DFT results

Formula, Symmetry, Case, Theory, Remark, WF [eV]
Ge1 Sb1 Y2, -, "(001)-cut slab, ca. 8 Å thick, in the ordered crystal's own setting, outermost Y sites occupied by Lu", GAM, -, 3.6
Ca1 La5 Mg4, "P4/mmm, No. 123", "(110) slab, 5.6 Å thick", DFT-PBEsol, -, 3.3
Sr1 Zn3, "Pmmn, No. 59", "(100) slab, 8.6 Å thick", hybrid DFT (HSE06), -, 3.3
YNi2Zn4, I4/mmm, "(100) surface, 9.5 Å film", HISS, -, 4.0
Al1 Ru3 Sc2, "Cmmm, No. 65", "(010) slab, 19.7 Å thick", hybrid DFT (HSE06), -, 4.2
L21 Ni2CuSb, -, "(110) slab, 4.2 Å thick", DFT (r2SCAN), -, 4.6
C1 Sc1 Sn1 Zr1, "P6_3mc, No. 186", "(11-20) slab, 8.3 Å thick", hybrid DFT (HSE06), -, 3.3
La1 Mg2 Pt2, "I4/mmm, No. 139", "(100) slab, 8.1 Å thick", r2SCAN+SOC, -, 3.5
Ta2MoO6, P42/mnm, "(001) surface, 8.5 Å film", hybrid DFT (HSE06), doubtful, 3.5
Co1 Nb2, "I4/mcm, No. 140", "(101) slab, 9.6 Å thick", hybrid DFT (HSE06), -, 4.0
Ca1 Hg2, "P6/mmm, No. 191", "(11-20) slab, 4.9 Å thick", HSEsol, -, 3.5
La6Co2Pd, P-31m, "(11-20) surface, 7.0 Å film", hybrid DFT (HSE06), -, 2.7
In5 Rh2 Zn1, "P4_2/m, No. 84", "(001) slab, 7.1 Å thick", hybrid DFT (HSE06), -, 4.1
Ag2 Pd5 Sc1, -, "(100)-cut slab, thickness ≈ 8 Å, indexed as {110} in the underlying tetragonal cell, Au substituted for the outermost Ag", HSE12, -, 4.7
Au1 Gd1 Sn1, "P6_3mc, No. 186", "(10-10) slab, 4.0 Å thick", DFT-PBEsol, -, 4.3
RuIr2Cu2Al4, I-4m2, "(100) surface, 8.1 Å film", optB88-vdW, -, 4.3
Co1 Ni1 Sn1 Zr1, "F-43m, No. 216", "(110) slab, 6.6 Å thick", DFT (r2SCAN), -, 3.9
N1 Ni2 Sn2 Sr2, "C2/m, No. 12", "(010) slab, 4.2 Å thick", r2SCAN+rVV10, -, 3.1
Mg1 N1 Sc2, "P6_3/mmc, No. 194", "(11-20) slab, 4.8 Å thick", DFT (r2SCAN), -, 3.2
Ta2NbWC2, P3m1, "(11-20) surface, 7.7 Å film", DFT (r2SCAN), -, 3.7
Al5 Pd6, "Immm, No. 71", "(001) slab, 12.9 Å thick", DFT (r2SCAN), -, 4.8
Ag3 In8 Zn1, "Pm-3m, No. 221", "(111) slab, 11.3 Å thick", TASK, -, 3.9
Cu4 Ni1 Pt4, "I4/mmm, No. 139", "(001) slab, 3.7 Å thick", DFT-PBEsol, -, 5.3
C2 Y3, -, "(11-20)-cut slab, with a thickness of about 7 Å", HISS+SOC, doubtful: this k-mesh is coarse for a metal, 2.4
Cr1 Rh2, -, "(010)-cut slab, film thickness ca. 14 Å, Miller–Bravais indices {10-10} in the underlying hexagonal lattice", BLYP, -, 4.4
In2VO5, Cmcm, "(001) surface, 15.4 Å film", MVS, -, 4.8
In1 Ir4 Sc5, "P4/mmm, No. 123", "(101) slab, 9.2 Å thick", HSE12, doubtful, 3.4
LaRhPdSbAs, -, "(100) film, about 9 Å thick (on the ordered crystal's own axes)", DFT (LDA), -, 4.4
Nb2Si, I4/mcm, "(101) surface, 3.9 Å film", DFT (r2SCAN), -, 4.0
B19 TiPt, -, "(110) slab, 4.7 Å thick", DFT (r2SCAN), -, 4.7
Hf2 Ta3, -, "(001)-cut slab, thickness ≈ 9 Å, indexed as {433} in the underlying cubic cell, Zr substituted for the outermost Hf", DFT-PBEsol, -, 3.4
Hf2 Ir1 Si2, -, "(100)-cut slab, ca. 8 Å thick, in the ordered crystal's own setting, outermost Ir sites occupied by Ni", DFT (r2SCAN), -, 4.1